Computed values

Calculations on Au5Ta (110) [C2/m, #12] (thickness t = 8.3 Å) with DFT-PBEsol yield a surface energy γ of 1.5 J m-2.

With DFT-r2SCAN, we obtain for AlAuTi (100) [I4mm, #107] (thickness t = 8.8 Å) a surface energy γ of 1.8 J m-2.

With r2SCAN+SOC, we obtain for the (11-20) surface of Mg4PtSi2 [R-3m] (8.8 Å film) (remark: doubtful: it includes the strain energy of another functional's geometry) a surface energy γ of 1.0 J m-2.

Calculations on ScLiK2Cl6 (100) [I4/m, #87] (thickness t = 10.3 Å) with r2SCAN+rVV10 yield a surface energy γ of 0.4 J m-2.

Calculations on the (10-11) surface of Lu2O3 [R-3c] (9.2 Å film) with HSE03 (remark: doubtful: it includes the strain energy of another functional's geometry) yield a surface energy γ of 1.8 J m-2.

With MACE-MPA-0 (machine-learned potential), we obtain for the (001) surface of ScVO3 [Pnma] (5.0 Å film) a surface energy γ of 1.5 J m-2.

With DFT-r2SCAN, we obtain for Al2GaPdRh2Hf3 (010) [Amm2, #38] (thickness t = 12.4 Å) a surface energy γ of 2.4 J m-2.

Calculations on CdCaCs2I6 (10-10) [P-3m1, #164] (thickness t = 14.3 Å) with DFT-PBEsol yield a surface energy γ of 0.1 J m-2.

With DFT (LDA), we obtain for Al2AgTi (110) [P4mm, #99] (thickness t = 6.3 Å) (remark: doubtful: it includes the strain energy of another functional's geometry) a surface energy γ of 1.5 J m-2.

With r2SCAN+rVV10, we obtain for the (11-20) surface of CrMoCN [P3m1] (7.0 Å film) (remark: doubtful: it includes the strain energy of another functional's geometry) a surface energy γ of 3.0 J m-2.

Calculations on PtRh4Ti5 (101) [P4/mmm, #123] (thickness t = 11.4 Å) with DFT-PBEsol yield a surface energy γ of 2.4 J m-2.

With DFT-HSE06, we obtain for Fe3As (111) [Pm-3m, #221] (thickness t = 6.2 Å) (remark: doubtful: it includes the strain energy of another functional's geometry) a surface energy γ of 1.3 J m-2.

Calculations on Al5CoIr4 (110) [P4/mmm, #123] (thickness t = 4.2 Å) with DFT-HSE06 (remark: doubtful: it includes the strain energy of another functional's geometry) yield a surface energy γ of 2.3 J m-2.

With DFT-r2SCAN, we obtain for AgBGeO4 (100) [I-4, #82] (thickness t = 9.7 Å) a surface energy γ of 1.3 J m-2.

Calculations on PtMo2Nb (110) [Ama2, #40] (thickness t = 8.2 Å) with DFT-HSE06 (remark: doubtful: it includes the strain energy of another functional's geometry) yield a surface energy γ of 2.7 J m-2.

Calculations on SnRbCl2I (001) [P21/m, #11] (thickness t = 8.2 Å) with DFT-PBEsol yield a surface energy γ of 0.1 J m-2.

With PET-OMAD-S (machine-learned potential), we obtain for BiAgAuSe3 (010) [P21/m, #11] (thickness t = 6.1 Å) a surface energy γ of 0.3 J m-2.

Calculations on Y4SiAs2Se (100) [I-4m2, #119] (thickness t = 11.5 Å) with DFT-HSE06 (remark: doubtful: it includes the strain energy of another functional's geometry) yield a surface energy γ of 0.7 J m-2.

With HSE03, we obtain for the (11-20) surface of Y4CuZn2Ga [R-3m] (12.4 Å film) (remark: doubtful: it includes the strain energy of another functional's geometry) a surface energy γ of 1.1 J m-2.

With DFT-r2SCAN, we obtain for Cd2MgS3 (010) [Immm, #71] (thickness t = 10.7 Å) a surface energy γ of 0.4 J m-2.

With DFT-r2SCAN, we obtain for Ag5Se2S (100) [Imm2, #44] (thickness t = 4.4 Å) (remark: doubtful: it includes the strain energy of another functional's geometry) a surface energy γ of 0.2 J m-2.

Calculations on the (010) surface of Sr2N2Cl [C2/c] (6.1 Å film) with DFT-r2SCAN yield a surface energy γ of 0.7 J m-2.

With HSEsol, we obtain for Ni2CoSe4 (001) [C2/m, #12] (thickness t = 5.3 Å) (remark: doubtful: it includes the strain energy of another functional's geometry) a surface energy γ of 0.9 J m-2.

With PET-MAD-S 1.6 (machine-learned potential), we obtain for BiCuAuIn (11-20) [P3m1, #156] (thickness t = 6.5 Å) a surface energy γ of 0.7 J m-2.